| Compound | Symmetry | System | Theory | Remark | Result |
|---|---|---|---|---|---|
| face-centered cubic Co | - | substitutional vanadium | GGA-PBEsol | the same calculation in RPBE missed its lab check | principal value of the isotropic elastic dipole tensor, P (positive = expansive) 0.5 eV |
| 3C-SiC | F-43m | interstitial silicon, lowest-energy structure taken separately for each charge | r²SCAN | not checked against measurements | one third of the trace of the isotropic elastic dipole tensor, Tr(P)/3, in the +4 charge state with the Fermi energy at the valence-band edge (positive if the defect expands the lattice) 14.3 eV |
| diamond cubic Si | Fd-3m | interstitial Ga, in its lowest form at each charge | DD-r2SCAN | - | one third of the trace of the isotropic elastic dipole tensor, Tr(P)/3, in the +1 charge state with the Fermi energy at the valence-band edge (positive if the defect expands the lattice) 8.8 eV |
| fcc Ir | - | substitutional niobium | r²SCAN | the same calculation in PBEsol missed its lab check | principal value of the isotropic elastic dipole tensor, P (positive = expansive) 6.7 eV |
| cubic Ni | Fm-3m | substitutional indium | GGA-PBEsol | the same calculation in RPBE missed its lab check | principal value of the isotropic elastic dipole tensor, P (positive = expansive) 12.1 eV |
| zinc-blende GaAs | F-43m | vacancy of Ga, in its lowest form at each charge | HSE | - | one third of the trace of the isotropic elastic dipole tensor, Tr(P)/3, in the -3 charge state with the Fermi energy at the valence-band edge (positive if the defect expands the lattice) -6.1 eV |
| MgO | Fm-3m | Co on Mg's site, in its lowest form at each charge | HSE | the supercell may bias an open shell's anisotropy; not checked against measurements | triply degenerate eigenvalue of the elastic dipole tensor (q = 0, > 0 for dilatation of the crystal) 0.7 eV |
| 3C-GaP | - | copper on the gallium site, lowest-energy structure taken separately for each charge | HSE | not checked against measurements | one third of the trace of the isotropic elastic dipole tensor, Tr(P)/3, in the -2 charge state with the Fermi energy at the valence-band edge (positive if the defect expands the lattice) -2.5 eV |
| fcc Cu | - | substitutional antimony | RPBE | the same calculation in PBEsol missed its lab check | principal value of the isotropic elastic dipole tensor, P (positive = expansive) 9.5 eV |
| CaF2-type NiSi2 | - | ruthenium on the nickel site | r²SCAN | not checked against measurements | principal value of the isotropic elastic dipole tensor, P (positive = expansive) 3.4 eV |
| CaF2-type CoSi2 | - | indium on the silicon site | GGA-PBEsol | not checked against measurements | principal value of the isotropic elastic dipole tensor, P (positive = expansive) 12.3 eV |
| ferrite (Fe) | - | substitutional indium | RPBE | this method missed its lab check | principal value of the isotropic elastic dipole tensor, P (positive = expansive) 13.3 eV |
| cubic Au | Fm-3m | substitutional germanium | GGA-PBEsol | this method missed its lab check | principal value of the isotropic elastic dipole tensor, P (positive = expansive) 1.2 eV |
| diamond-cubic Ge | Fd-3m | interstitial Ag, in the lowest form on its migration path | HSE | the same calculation in r2SCAN missed its lab check | one third of the trace of the isotropic elastic dipole tensor, Tr(P)/3, in the +1 charge state with the Fermi energy at the valence-band edge (positive if the defect expands the lattice) 8.4 eV |
| cubic diamond (C) | - | substitutional arsenic, lowest-energy structure taken separately for each charge | DD-r2SCAN | - | one third of the trace of the isotropic elastic dipole tensor, Tr(P)/3, in the +1 charge state with the Fermi energy at the valence-band edge (positive if the defect expands the lattice) 32.0 eV |
| cubic Mo | Im-3m | substitutional nickel | r²SCAN | the same calculation in PBEsol missed its lab check | principal value of the isotropic elastic dipole tensor, P (positive = expansive) -7.3 eV |